| crystal | space group | case | functional | remark | result |
|---|---|---|---|---|---|
| Ti$_{3}$Te$_{2}$Se$_{2}$ | C2/m | disordered solid solution | r²SCAN+rVV10 | - | energy of formation -1.10 eV/atom |
| tetragonal BaMoO$_{4}$ | - | O monovacancy (V$_{\mathrm{O}}$) | DD-RSH-CAM | - | transition level above valence band (+2/0) 4.71 eV; transition level below conduction band (+2/0) 2.74 eV; transition level above valence band (0/-1) 6.68 eV; transition level below conduction band (0/-1) 0.76 eV |
| TaS$_{2}$ | R$\bar{3}$m | - | r²SCAN+rVV10 | - | nearest neighbours (Ta–S) 2.47 Å |
| Ba2Nb2O7 | Cmc21 | C on O's site, site 4a at 0 0.4 0.28 | r²SCAN with HSE06 band edges | further charges may be stable | transition level above valence band (+4/+3) 1.96 eV; transition level below conduction band (+4/+3) 2.29 eV; transition level above valence band (+3/+2) 2.62 eV; transition level below conduction band (+3/+2) 1.63 eV; transition level above valence band (+2/-2) 2.75 eV; transition level below conduction band (+2/-2) 1.51 eV |
| MgO | Fm$\bar{3}$m | Au$_{\mathrm{i}}$ migration, rock-salt, q = -1 | HSE06 | - | migration barrier (in all three dimensions) 0.94 eV |
| MnV$_{2}$Se$_{4}$(20$\bar{1}$) slab | C2/m | Se termination above VSe, from the bulk band edges | HSE06 | - | ionization energy 5.69 eV |
| cubic InP | F$\bar{4}$3m | O-Se pair (O$_{\mathrm{P}}$–Se$_{\mathrm{P}}$) | HSE06 | the host may rearrange around O_P–Se_P(0) | transition level above valence band (+2/0) 0.89 eV; transition level below conduction band (+2/0) 0.47 eV |
| ZnTiF$_{6}$ | R$\bar{3}$ | F interstitial (F$_{\mathrm{i}}$) | r²SCAN with HSE06 band edges | - | unpaired electrons (charge +1) 0.00; unpaired electrons (charge 0) 1; unpaired electrons (charge -1) 0.00 |